First-principles data

Q: What does DFT-r2SCAN give for MnPd2As (#225)?
A: The enthalpy of formation is -0.4 eV/atom.

Q: What does DFT-r2SCAN give for C15b HfNi5?
A: The enthalpy of formation is -0.3 eV/atom.

Q: What does DFT-r2SCAN give for SrAs2S4 (P1)?
A: The enthalpy of formation is -0.8 eV/atom.

Q: What does r²SCAN+rVV10 give for NbMnSi (#189)?
A: The enthalpy of formation is -0.6 eV/atom.

Q: What does DFT-r2SCAN give for ZnAlPSe (#160)?
A: The enthalpy of formation is -0.8 eV/atom.

Q: What does DFT-r2SCAN give for LuMn2Si2 (I4/mmm)?
A: The enthalpy of formation is -0.6 eV/atom.

Q: What does DFT-HSE06 give for β-CrPO4?
A: The enthalpy of formation is -2.4 eV/atom.

Task: estimate the DFT-r2SCAN result for Ti3Ru (#71).
Answer: enthalpy of formation -0.4 eV/atom

When TiB (Pnma) is measured, the formation enthalpy is -160.25 kJ/mol (298 K).
Task: estimate the DFT-r2SCAN result for TiB (#62).
Answer: enthalpy of formation -0.9 eV/atom

Measurements on OsSi2 (Cmce) find a formation enthalpy of -24.6 kcal/mol (298 K).
Task: estimate the DFT-r2SCAN result for OsSi2 (#64).
Answer: enthalpy of formation -0.5 eV/atom

Task: estimate the DFT-r2SCAN result for Mg3(BO3)(OH)2F (#6).
Answer: enthalpy of formation -2.6 eV/atom

Q: What does DFT-r2SCAN give for YIn3S6 (R3)?
A: The enthalpy of formation is -1.1 eV/atom.